rhombohedral PbGeF2I2 [R-3m] was studied in rev-vdW-DF2, where its ρ_calc equals 6.149 g cm⁻³, its average nearest-neighbor distance equals 2.800 Å, its unit cell dimension a equals 4.016 Å, its c lattice constant equals 33.15 Å and its ⟨d⟩ from the F site to its 3 NNs equals 2.420 Å.
Within rev-vdW-DF2, hexagonal ZnSiN2 (zinc silicon nitride) [P-6m2] is found to have a ρ_calc of 4.180 g cm⁻³, an average nearest-neighbor distance of 1.835 Å, a unit cell dimension a of 3.178 Å, a c lattice constant of 5.518 Å and a ⟨d⟩ from the Si site to its 3 NNs of 1.835 Å.